Simulation summary

crystal	space group	case	theory	remark	result
HfS6Zr2	P-3m1	(11-20) face, 9.4 Å slab	HSE06	-	electron affinity 4.65 eV
GaNiV	P6_3/mmc	neutral gallium vacancy defect (Va(Ga)), calculated in a cell of 36 atoms	HSE06	-	DOS near EF (about ±0.4 eV) 0.531 states/eV per atom
Ge2Mn12SiSn	Fm-3	-	r²SCAN	-	cell volume per atom 15.2 Å3/atom
HfAu4Ga	-	(100) film, about 7 Å thick ({110} on the underlying tetragonal axes)	HSE06	doubtful	DOS near EF (about ±0.2 eV) 0.367 states/eV per atom
TaTi2	P6/mmm	(10-11) face, 4.5 Å slab	PBEsol	doubtful: the cells may differ in a second way, such as a distortion that only some of them made, so their differences needn't come from the stated change	γ_surf 2.11 J m-2
N4Zr3	R-3m	(11-20) face, 8.5 Å slab	PBEsol	-	E_vac − E_VBM 3.37 eV
HgZn3STe3	P3m1	(11-20) surface, 10.6 Å film	HSE06	-	computed smallest direct gap 1.902 eV
AgAl2Mn	P4/mmm	(1 1 0) face, 3.9 Å slab	PBEsol	-	work function φ 4.46 eV
AsPdSr	P6_3/mmc	-	MACE-MPA-0 (machine-learned potential)	-	formation energy from the elements -0.97 eV atom⁻¹
AlInMg	I4mm	neutral indium vacancy defect (VIn), calculated in a cell of 27 atoms	HSE06	-	DOS near EF (about ±0.4 eV) 0.389 states/eV per atom
In2NiTe4	I-4	-	r²SCAN	-	DOS near EF (about ±0.4 eV) 0.743 states/eV per atom
BrCl2Lu	C2/m	-	PET-MAD-S 1.6+D3(BJ) (machine-learned potential)	-	bulk modulus K 14 GPa